{"compound": "CdZn2Mg3O6", "space_group": "Pm", "method": "BLYP", "energy of mixing from MgZnO2 and MgCdO2 in the Pm structure [meV/atom]": 7.736}
{"compound": "Cd2ZnMg3O6", "space_group": "Pm", "method": "PBE0", "remark": "doubtful: it includes the strain energy of another functional's geometry", "energy of mixing from MgZnO2 and MgCdO2 in the Pm structure [meV/atom]": 1.16}